| Formula | Case | Theory | Remark | Result |
|---|---|---|---|---|
| Rh(C<sub>2</sub>H<sub>4</sub>)<sub>2</sub>(acac)/purge/Zn(C<sub>2</sub>H<sub>5</sub>)<sub>2</sub>/purge cycle for thermal ALD of Rh on Rh(111) | doses: 10 Pa for 2 s then 100 Pa for 10 s, with 5 s purges, acac: acetylacetonate | a mean-field microkinetic model on RPBE//rev-vdW-DF2 (worse than guessing on published processes) | this model missed its lab check; the model has no sink for the precursor's carbon, so any that stays limits growth; saturation is unsure, as dense layers rebuild the surface; no growth of Rh, with solid C favoured; that may be false, as this functional puts deposition too far uphill | net Rh gain per ALD cycle at a substrate temperature of 100 °C 0.00 atoms/nm²; net Rh gain per ALD cycle at a substrate temperature of 200 °C 0.00 atoms/nm²; net Rh gain per ALD cycle at a substrate temperature of 300 °C 0.00 atoms/nm²; net Rh gain per ALD cycle at a substrate temperature of 400 °C 0.00 atoms/nm² |
| thermal RhSi ALD (first pulse: RhCl3, second pulse: Si2H6, substrate: Si-terminated RhSi(011), prototype: MnP, axes: b < a < c) | doses: 10 Pa for 2 s then 100 Pa for 10 s, with 5 s purges | a mean-field microkinetic model on r2SCAN+rVV10//rev-vdW-DF2 (worse than guessing on published processes) | this model missed its lab check; growth from the precursor alone may be false; some by-products' volatility is assumed; saturation is unsure, as dense layers rebuild the surface; unlimited, CVD-like growth from an endless supply of gas; the amount may depend on the film's assumed reach | net Rh gain per ALD cycle at a substrate temperature of 300 °C 38 atoms/nm²; net Si gain per ALD cycle at a substrate temperature of 300 °C 51 atoms/nm² |